DFT results

1. hexagonal IrAl3 (P63/mmc), Na3As-type, uniaxial tension along [0001], other stress components relaxed: DFT-PBEsol σ_true at 1% tensile strain 3.28 GPa, σ_true at 2.5% tensile strain 7.69 GPa, σ_true at 5% tensile strain 13.8 GPa, σ_true at 7.5% tensile strain 18.6 GPa, σ_true at 10% tensile strain 22.2 GPa, σ_true at 12.5% tensile strain 24.6 GPa